Calculated properties

formula & system & functional & remark & initial-state In 1s binding-energy shift (relative to its element's mean in the defect-free film) [eV] & initial-state In 1s binding-energy shift (relative to the same atom without the defect) [eV] \\
\hline
amorphous InGaZnO$_4$ with a low mass density of 4.75 g cm⁻³ & In atom (bonded to 6 O; 3.47 Å from the defect) at interstitial H (charge -1; as H on metal; nearest metals Ga at 1.7 Å, Zn at 1.8 Å, Ga at 3.1 Å, In at 3.4 Å and In at 3.5 Å) & r²SCAN & not checked against measurements; a learned potential made the glass; usually not the lowest form at this charge; without the cell's charged background, about 0.2 eV higher per unit of positive charge; with the core hole its sign may differ & -0.02 & -0.40 \\
amorphous In-Ga-Zn-O (In:Ga:Zn = 10:1:1) & In atom (with a share of the trapped electrons; neighbours O at 2.13, 2.14, 2.35 and 2.55 Å; nearest metal In at 2.91 Å; 5.1 Å from the defect) at an O vacancy holding one H (charge -1; as H on metal; the missing O was bonded to 4 In; nearest metals In at 2.2 Å, In at 2.2 Å, In at 2.2 Å, In at 2.3 Å and In at 3.6 Å) & r²SCAN & not checked against measurements; a learned potential made the glass; it may ionize in a larger cell; metals trap two of the electrons, and in HSE06 such forms are almost never as stable as charge +1; without the cell's charged background, about 0.2 eV higher per unit of positive charge; with the core hole its sign may differ & 0.24 & -0.03 \\
amorphous In-Ga-Zn-O (In:Ga:Zn = 5:1:3) & In atom (bonded to 5 O; to 4 O without the defect; 2.55 Å from the defect) at interstitial H (charge -1; as a hydroxyl; nearest metals Zn at 2.4 Å, In at 2.6 Å, Zn at 2.6 Å, In at 2.7 Å and Zn at 2.9 Å) & r²SCAN & not checked against measurements; a learned potential made the glass; it may ionize in a larger cell; metals trap two of the electrons, and in HSE06 such forms are almost never as stable as charge +1; includes a lasting rearrangement of the glass; without the cell's charged background, about 0.2 eV higher per unit of positive charge; with the core hole its sign may differ & -0.16 & -0.47 \\
amorphous In-Ga oxide (In:Ga = 1:1) & In atom (bonded to 7 O; 3.23 Å from the defect) at interstitial H (charge +1; as a hydroxyl; nearest metals Ga at 2.3 Å, Ga at 2.3 Å, Ga at 2.5 Å, Ga at 2.9 Å and In at 3.2 Å) & r²SCAN & not checked against measurements; a learned potential made the glass; without the cell's charged background, about 0.2 eV higher per unit of positive charge; with the core hole its sign may differ & 0.08 & 0.27 \\
amorphous In-Ga-Zn-O (In:Ga:Zn = 3:1:1) & In atom (bonded to 5 O; 3.92 Å from the defect) at interstitial H (charge -1; as H on metal; nearest metals In at 1.9 Å, In at 2.1 Å, In at 2.9 Å, In at 3.2 Å and In at 3.7 Å) & r²SCAN & not checked against measurements; a learned potential made the glass; usually not the lowest form at this charge; includes a lasting rearrangement of the glass; without the cell's charged background, about 0.2 eV higher per unit of positive charge; with the core hole its sign may differ & 0.06 & -0.20 \\
a-In-Ga-O (cation ratio In:Ga = 1:2) & In atom (bonded to 5 O; 2.75 Å from the defect) at an O vacancy holding two H (charge 0; as two H on metals; the missing O was bonded to 1 In and 2 Ga; nearest metals Ga at 1.9 Å, In at 2.4 Å, In at 3.1 Å, Ga at 3.3 Å and Ga at 3.4 Å) & r²SCAN & not checked against measurements; a learned potential made the glass; includes a lasting rearrangement of the glass; with the core hole its sign may differ & 0.39 & 0.12 \\
non-crystalline In$_2$O$_3$ & In atom (neighbours O at 2.02, 2.11, 2.16, 2.20 and 2.47 Å; nearest metal In at 3.12 Å; 2.2 Å from the defect) at an O vacancy (charge +2; the missing O was bonded to 4 In; nearest metals In at 2.2 Å, In at 2.5 Å, In at 2.9 Å, In at 3.0 Å and In at 3.6 Å) & r²SCAN & not checked against measurements; a learned potential made the glass; without the cell's charged background, about 0.2 eV higher per unit of positive charge; with the core hole its sign may differ & 0.96 & 0.69 \\
amorphous In-Zn oxide (In:Zn = 1:2) & In atom (bonded to 5 O; 2.71 Å from the defect) at interstitial H (charge +1; as a hydroxyl; nearest metals Zn at 2.5 Å, In at 2.5 Å, In at 2.7 Å, In at 2.7 Å and In at 2.8 Å) & r²SCAN & not checked against measurements; a learned potential made the glass; without the cell's charged background, about 0.2 eV higher per unit of positive charge; with the core hole its sign may differ & 0.38 & 0.13 \\
amorphous In-Ga-Zn-O (In:Ga:Zn = 5:1:6) & In atom (bonded to 5 O; to 6 O without the defect; 2.66 Å from the defect) at an O vacancy (charge 0; the missing O was bonded to 2 In, 1 Ga and 1 Zn; nearest metals Ga at 1.6 Å, In at 1.8 Å, Zn at 2.3 Å, In at 2.7 Å and In at 3.5 Å) & r²SCAN & not checked against measurements; a learned potential made the glass; with the core hole its sign may differ & -0.10 & 0.02 \\
amorphous In-Ga-Zn-O (In:Ga:Zn = 4:1:1) & In atom (bonded to 5 O; 2.47 Å from the defect) at interstitial H (charge +1; as a hydroxyl; nearest metals Zn at 2.4 Å, In at 2.5 Å, In at 2.6 Å, In at 2.7 Å and In at 2.7 Å) & r²SCAN & not checked against measurements; a learned potential made the glass; without the cell's charged background, about 0.2 eV higher per unit of positive charge; with the core hole its sign may differ & 0.77 & 0.14 \\
amorphous In-Ga-Zn oxide (In:Ga:Zn = 2:1:1) & In atom (with a share of the trapped electrons; neighbours O at 2.21, 2.23, 2.28 and 2.49 Å; nearest metal Zn at 2.86 Å; 4.08 Å from the defect) at interstitial H (charge -1; as a hydroxyl; nearest metals Ga at 2.3 Å, Ga at 2.4 Å, Zn at 2.6 Å, Zn at 2.6 Å and Zn at 2.6 Å) & r²SCAN & not checked against measurements; a learned potential made the glass; it may ionize in a larger cell; metals trap two of the electrons, and in HSE06 such forms are almost never as stable as charge +1; without the cell's charged background, about 0.2 eV higher per unit of positive charge; with the core hole its sign may differ & 0.25 & 0.05 \\
amorphous In-Ga-Zn-O (In:Ga:Zn = 3:1:2) & In atom (bonded to 5 O; 3.54 Å from the defect) at interstitial H (charge -1; as H on metal; nearest metals Ga at 1.6 Å, In at 2.2 Å, Zn at 3.2 Å, Zn at 3.3 Å and Zn at 3.3 Å) & r²SCAN & not checked against measurements; a learned potential made the glass; usually not the lowest form at this charge; without the cell's charged background, about 0.2 eV higher per unit of positive charge; with the core hole its sign may differ & -0.18 & -0.18 \\
a-In-Zn-O (cation ratio In:Zn = 5:1) & In atom (bonded to 4 O and 1 H; to 5 O without the defect; 2.16 Å from the defect) at an O vacancy holding one H (charge +1; as H on metal; the missing O was bonded to 3 In; nearest metals In at 2.1 Å, In at 2.3 Å, In at 2.5 Å, In at 3.1 Å and In at 3.2 Å) & r²SCAN & not checked against measurements; a learned potential made the glass; without the cell's charged background, about 0.2 eV higher per unit of positive charge; with the core hole its sign may differ & 0.44 & 0.53 \\
amorphous In-Ga-Zn-O (In:Ga:Zn = 4:2:3) & In atom (bonded to 5 O; 3.81 Å from the defect) at an O vacancy holding one H (charge +1; as H on metal; the missing O was bonded to 3 In and 1 Zn; nearest metals In at 2.1 Å, In at 2.3 Å, Zn at 2.4 Å, In at 2.7 Å and Zn at 3.1 Å) & r²SCAN & not checked against measurements; a learned potential made the glass; without the cell's charged background, about 0.2 eV higher per unit of positive charge; with the core hole its sign may differ & -0.02 & 0.20 \\
a-In-Ga-O (cation ratio In:Ga = 2:1) & In atom (bonded to 5 O and 1 H; to 5 O without the defect; 2.43 Å from the defect) at interstitial H (charge -1; as H on metal; nearest metals In at 1.9 Å, In at 2.0 Å, In at 2.4 Å, Ga at 2.7 Å and Ga at 3.2 Å) & r²SCAN & not checked against measurements; a learned potential made the glass; usually not the lowest form at this charge; without the cell's charged background, about 0.2 eV higher per unit of positive charge; with the core hole its sign may differ & -0.19 & 0.09 \\
a-In-Ga-O (cation ratio In:Ga = 3:1) & In atom (bonded to 5 O; 3.14 Å from the defect) at interstitial H (charge -1; as a hydroxyl; nearest metals In at 2.5 Å, In at 2.5 Å, In at 2.8 Å, In at 3.0 Å and In at 3.1 Å) & r²SCAN & not checked against measurements; a learned potential made the glass; it may ionize in a larger cell; metals trap two of the electrons, and in HSE06 such forms are almost never as stable as charge +1; includes a lasting rearrangement of the glass; without the cell's charged background, about 0.2 eV higher per unit of positive charge; with the core hole its sign may differ & 0.02 & 0.24 \\